Simulation summary

| crystal | system | method | remark | result |
|---|---|---|---|---|
| Si vacancy near the interface of HfO2/SiO2 on Si0.75Ge0.25(001) strained to Si | 7.3 Å into the Si0.75Ge0.25 from interface 1, the upper (001) face of Si0.75Ge0.25 against SiO2, at a site bonded to 2 Ge + 2 Si | HISS | one site in one model; not converged with the cell's size; a charge may be bound only by the small cell; an unsure charge correction; the same calculation in HSE06 missed its lab check | 0/-4 trap level above the Si0.75Ge0.25 valence band edge 0.32 eV |
| V_Si near the fully strained Si0.75Ge0.25/Si(001) heterointerface | interface 1, 3.4 Å into Si0.75Ge0.25, 4×Si coordination | DFT-r2SCAN | one site in one model; a metastable level in HSE06; a nearby site is lower; a lower state of another sort isn't counted; the same calculation in HSE06 missed its lab check | 0/-1 trap level above the Si0.75Ge0.25 valence band edge 0.41 eV |
| interstitial H near the interface of SiO2 on Si0.75Ge0.25(110) strained to Si | Si0.75Ge0.25, 0.6 Å from interface 2, bonding to Si: 2 at charge +1, 1 at charge -1 | DFT-r2SCAN | one site in one model; the same calculation in HSE06 missed its lab check | +1/-1 trap level above the Si0.75Ge0.25 valence band edge 0.20 eV |